{"formula": "Mn6Si5", "sg": "Ibam", "xc": "r²SCAN", "mean Bader charge on manganese atoms [e]": 0.36, "mean Bader charge on silicon atoms [e]": -0.43}
{"formula": "Ba6BiAs2P", "sg": "P21/c", "xc": "r²SCAN+rVV10", "mean Bader charge on barium atoms [e]": 1.26, "mean Bader charge on bismuth atoms [e]": -1.83, "mean Bader charge on arsenic atoms [e]": -1.91, "mean Bader charge on phosphorus atoms [e]": -1.94}
{"formula": "BaMgCu", "sg": "P-62m", "xc": "r²SCAN", "mean Bader charge on barium atoms [e]": 1.03, "mean Bader charge on magnesium atoms [e]": 0.75, "mean Bader charge on copper atoms [e]": -1.78}
{"formula": "MgRh3Zn2", "sg": "P4/mmm", "xc": "r²SCAN", "mean Bader charge on magnesium atoms [e]": 1.59, "mean Bader charge on rhodium atoms [e]": -0.82, "mean Bader charge on zinc atoms [e]": 0.44}
{"formula": "La3Ni2Rh6Pt", "sg": "R-3m", "xc": "r²SCAN", "mean Bader charge on lanthanum atoms [e]": 1.48, "mean Bader charge on nickel atoms [e]": -0.06, "mean Bader charge on rhodium atoms [e]": -0.56, "mean Bader charge on platinum atoms [e]": -0.98}
{"formula": "NpTaO6", "sg": "C2/m", "xc": "r²SCAN", "mean Bader charge on neptunium atoms [e]": 3.05, "mean Bader charge on tantalum atoms [e]": 3.07, "mean Bader charge on oxygen atoms [e]": -1.02}
{"formula": "Ru2AlSn", "sg": "Fm-3m", "xc": "r²SCAN", "mean Bader charge on ruthenium atoms [e]": -1.31, "mean Bader charge on aluminum atoms [e]": 1.96, "mean Bader charge on tin atoms [e]": 0.67}
{"formula": "Y2Cu3In", "sg": "Fmmm", "xc": "r²SCAN", "mean Bader charge on yttrium atoms [e]": 1.68, "mean Bader charge on copper atoms [e]": -0.81, "mean Bader charge on indium atoms [e]": -0.91}
{"formula": "Ba2Fe3HP6O22", "sg": "P-1", "xc": "r²SCAN+U", "mean Bader charge on barium atoms [e]": 1.71, "mean Bader charge on iron atoms [e]": 2.07, "mean Bader charge on hydrogen atoms [e]": 0.66, "mean Bader charge on phosphorus atoms [e]": 3.89, "mean Bader charge on oxygen atoms [e]": -1.53}
{"formula": "La3Ni7Rh2", "sg": "R-3m", "xc": "r²SCAN", "mean Bader charge on lanthanum atoms [e]": 1.27, "mean Bader charge on nickel atoms [e]": -0.39, "mean Bader charge on rhodium atoms [e]": -0.53}
{"formula": "La2HTe2F", "sg": "P-6m2", "xc": "r²SCAN", "mean Bader charge on lanthanum atoms [e]": 1.88, "mean Bader charge on hydrogen atoms [e]": -0.63, "mean Bader charge on tellurium atoms [e]": -1.14, "mean Bader charge on fluorine atoms [e]": -0.84}
{"formula": "InNpO4(OH)2", "sg": "P-1", "xc": "r²SCAN", "mean Bader charge on indium atoms [e]": 2.07, "mean Bader charge on neptunium atoms [e]": 3.00, "mean Bader charge on oxygen atoms [e]": -1.05, "mean Bader charge on hydrogen atoms [e]": 0.61}
{"formula": "NaCeAu2P2", "sg": "P-3m1", "xc": "r²SCAN", "mean Bader charge on sodium atoms [e]": 0.85, "mean Bader charge on cerium atoms [e]": 1.69, "mean Bader charge on gold atoms [e]": -0.53, "mean Bader charge on phosphorus atoms [e]": -0.74}
{"formula": "CoBe2", "sg": "Cmcm", "xc": "r²SCAN", "mean Bader charge on cobalt atoms [e]": -3.01, "mean Bader charge on beryllium atoms [e]": 1.50}
{"formula": "LaY2AcSe4", "sg": "P2/m", "xc": "r²SCAN+rVV10", "mean Bader charge on lanthanum atoms [e]": 1.40, "mean Bader charge on yttrium atoms [e]": 1.75, "mean Bader charge on actinium atoms [e]": 1.57, "mean Bader charge on selenium atoms [e]": -1.62}
{"formula": "C15H13N3O2S", "sg": "P-1", "xc": "r²SCAN+rVV10", "mean Bader charge on carbon atoms [e]": 0.07, "mean Bader charge on hydrogen atoms [e]": 0.10, "mean Bader charge on oxygen atoms [e]": -1.38, "mean Bader charge on nitrogen atoms [e]": -0.83, "mean Bader charge on sulfur atoms [e]": 2.93}
{"formula": "La2Ga3Ge", "sg": "P-6m2", "xc": "r²SCAN", "mean Bader charge on lanthanum atoms [e]": 1.43, "mean Bader charge on gallium atoms [e]": -0.62, "mean Bader charge on germanium atoms [e]": -0.98}
{"formula": "Sr2HgP2", "sg": "Cmc21", "xc": "r²SCAN+rVV10", "mean Bader charge on strontium atoms [e]": 1.43, "mean Bader charge on mercury atoms [e]": -0.13, "mean Bader charge on phosphorus atoms [e]": -1.37}
{"formula": "Y2PtGa3", "sg": "Fmmm", "xc": "r²SCAN", "mean Bader charge on yttrium atoms [e]": 1.72, "mean Bader charge on platinum atoms [e]": -1.75, "mean Bader charge on gallium atoms [e]": -0.56}
{"formula": "MgMn4Cr2O12", "sg": "C2", "xc": "r²SCAN+U+rVV10", "mean Bader charge on magnesium atoms [e]": 1.78, "mean Bader charge on manganese atoms [e]": 1.97, "mean Bader charge on chromium atoms [e]": 1.86, "mean Bader charge on oxygen atoms [e]": -1.12}
{"formula": "NaY2PaSe6", "sg": "R3", "xc": "r²SCAN+rVV10", "mean Bader charge on sodium atoms [e]": 0.86, "mean Bader charge on yttrium atoms [e]": 1.98, "mean Bader charge on protactinium atoms [e]": 2.20, "mean Bader charge on selenium atoms [e]": -1.17}
{"formula": "NiPd6Cu", "sg": "P4/mmm", "xc": "r²SCAN", "mean Bader charge on nickel atoms [e]": 0.40, "mean Bader charge on palladium atoms [e]": -0.12, "mean Bader charge on copper atoms [e]": 0.30}
{"formula": "CeHBr2", "sg": "R3m", "xc": "r²SCAN+rVV10", "mean Bader charge on cerium atoms [e]": 1.89, "mean Bader charge on hydrogen atoms [e]": -0.59, "mean Bader charge on bromine atoms [e]": -0.65}
{"formula": "CsRhP2S7", "sg": "C2", "xc": "r²SCAN+rVV10", "mean Bader charge on cesium atoms [e]": 0.85, "mean Bader charge on rhodium atoms [e]": 0.64, "mean Bader charge on phosphorus atoms [e]": 1.54, "mean Bader charge on sulfur atoms [e]": -0.65}
{"formula": "C16H11F3O", "sg": "P-1", "xc": "r²SCAN+rVV10", "mean Bader charge on carbon atoms [e]": 0.16, "mean Bader charge on hydrogen atoms [e]": 0.07, "mean Bader charge on oxygen atoms [e]": -1.20, "mean Bader charge on fluorine atoms [e]": -0.68}
{"formula": "tantalum nitride", "sg": "I41md", "xc": "r²SCAN", "mean Bader charge on tantalum atoms [e]": 1.66, "mean Bader charge on nitrogen atoms [e]": -1.66}
{"formula": "C16H17NO4SZn", "sg": "P21", "xc": "r²SCAN+rVV10", "mean Bader charge on nitrogen atoms [e]": -1.31, "mean Bader charge on hydrogen atoms [e]": 0.07, "mean Bader charge on zinc atoms [e]": 1.38, "mean Bader charge on carbon atoms [e]": 0.17, "mean Bader charge on oxygen atoms [e]": -1.28, "mean Bader charge on sulfur atoms [e]": 1.27}
{"formula": "SrPdNpS3", "sg": "P21/m", "xc": "r²SCAN", "mean Bader charge on strontium atoms [e]": 1.54, "mean Bader charge on palladium atoms [e]": -0.04, "mean Bader charge on neptunium atoms [e]": 1.92, "mean Bader charge on sulfur atoms [e]": -1.14}
{"formula": "Sc5Au4Al", "sg": "P4/mmm", "xc": "r²SCAN", "mean Bader charge on scandium atoms [e]": 1.59, "mean Bader charge on gold atoms [e]": -1.70, "mean Bader charge on aluminum atoms [e]": -1.16}
{"formula": "LaSb3Te6", "sg": "P21/m", "xc": "r²SCAN+rVV10", "mean Bader charge on lanthanum atoms [e]": 1.68, "mean Bader charge on antimony atoms [e]": 0.64, "mean Bader charge on tellurium atoms [e]": -0.60}
{"formula": "InGaSiF6", "sg": "P3m1", "xc": "r²SCAN", "mean Bader charge on indium atoms [e]": 0.98, "mean Bader charge on gallium atoms [e]": 0.91, "mean Bader charge on silicon atoms [e]": 3.41, "mean Bader charge on fluorine atoms [e]": -0.88}
{"formula": "cubic Laves phase HfNi2", "xc": "r²SCAN", "mean Bader charge on hafnium atoms [e]": 1.45, "mean Bader charge on nickel atoms [e]": -0.73}